First-principles data

β-LiAlH$_{4}$ / r²SCAN / Raman shift of the strongest line from 1500 to 3000 cm⁻¹: 1777 1/cm / Raman scattering efficiency of the strongest peak in the 1500–3000 cm⁻¹ range: 1540.7 10⁻⁹ per cm and steradian / differential Raman cross-section per unit volume summed over all non-LO lines between 1500 and 3000 cm⁻¹: 1881.7 10⁻⁹ per cm and steradian / integrated intensity of the strongest Raman peak between 1500 and 3000 cm⁻¹ relative to the whole spectrum: 62 %
RbGaH$_{4}$ (F$\bar{4}$3m) / r²SCAN / Raman shift of the strongest line from 1500 to 3000 cm⁻¹: 1868 1/cm / Raman scattering efficiency of the strongest peak in the 1500–3000 cm⁻¹ range: 519.5 10⁻⁹ per cm and steradian / differential Raman cross-section per unit volume summed over all non-LO lines between 1500 and 3000 cm⁻¹: 681.7 10⁻⁹ per cm and steradian / integrated intensity of the strongest Raman peak between 1500 and 3000 cm⁻¹ relative to the whole spectrum: 59 %
CsRbAu$_{2}$H$_{4}$ (R$\bar{3}$m) / r²SCAN / Raman shift of the strongest line from 1500 to 3000 cm⁻¹: 2091 1/cm / Raman scattering efficiency of the strongest peak in the 1500–3000 cm⁻¹ range: 199.8 10⁻⁹ per cm and steradian / differential Raman cross-section per unit volume summed over all non-LO lines between 1500 and 3000 cm⁻¹: 201.2 10⁻⁹ per cm and steradian / integrated intensity of the strongest Raman peak between 1500 and 3000 cm⁻¹ relative to the whole spectrum: 53 %